Computed values

Cd3Hg3S4Se2 in P3m1, trigonal, neutral S vacancy (site 1 of 4), 36-atom simulation cell / HSE06 hybrid DFT (remark: doubtful) / calculated widest gap in the density of states around E_F 0.997 eV
GaLiO6Si2 clinopyroxene(001) slab in C2/c, monoclinic, 9.9 Å thick layer / HISS / calculated energy band gap 5.1 eV